DFT results

## beta-Si<sub>3</sub>N<sub>4</sub>, point defect Au<sub>Si</sub>, overall spin moment 0 μB when the defect charge is -1, 1 μB when it is -2, metastable arrangement when it is -2
DFT-HSE06 results
remark: the spin is unsure; such barriers missed their lab check, and real ones can be far lower
Marcus capture barrier (hole capture at charge -2): 1.34 eV

## m-HfO<sub>2</sub>, point defect Ba<sub>Hf</sub>, total magnetic moment 0 μB for q = 0 and 1 μB for q = -1
DFT-r2SCAN results
remark: one charge is never the lowest (negative U); the host also self-traps holes; from an extrapolated curve; such barriers missed their lab check, and real ones can be far lower
Marcus capture barrier (hole capture at charge -1): 0.40 eV

## low quartz (SiO<sub>2</sub>), As<sub>Si</sub>–V<sub>O</sub> center, overall spin moment 0 μB when the defect charge is +1, 1 μB when it is 0, metastable arrangement when it is 0
DFT-HSE06 results
remark: other motions may carry the capture; one vibration describes it poorly; from an extrapolated curve; such barriers missed their lab check, and real ones can be far lower
Marcus capture barrier (hole capture at charge 0): 0.30 eV

## monoclinic Ga<sub>2</sub>O<sub>3</sub>, point defect Mn<sub>Ga</sub>, at the Ga site with 6 O neighbors (average distance 2.00 Å), spin moment 4 μB in the 0 charge state and 5 μB in the -1 charge state
HISS results
remark: the host also self-traps holes; such barriers missed their lab check, and real ones can be far lower
Marcus capture barrier (hole capture at charge -1): 0.76 eV